Simulation summary

SevenNet-0+D3(BJ) (machine-learned potential) run on CCdS3 (R-3c) finished: volume = 19.8 Å³/atom
PET-OMAD-S (machine-learned potential) run on AuNa2Sn (F-43m) finished: formation energy = -0.27 eV/atom
BLYP run on face-centered cubic Au, +3% biaxial strain in the (110) plane, other dimensions held finished: density of states within about 0.2 eV of the Fermi level = 0.301 states/eV per atom, mean Fermi velocity = 13.56 10⁵ m/s, Drude plasma energy (mean over directions) = 8.379 eV, resistivity times mean free path, ρλ (mean over directions) = 9.520 10⁻¹⁶ Ω m², mean in-plane stress, positive in tension = 5.687 GPa; vs observed: unstrained Au (Fm-3m): plasma energy 9.1 eV (Drude plasma energy)
r²SCAN run on CaC2-type C2La, +2.4% biaxial strain in the (001) plane, other dimensions held finished: mean distance to the nearest neighbour = 1.739 Å, shortest distance from C to its first shell of neighbours = 1.287 Å, longest distance from C to its first shell of neighbours = 1.287 Å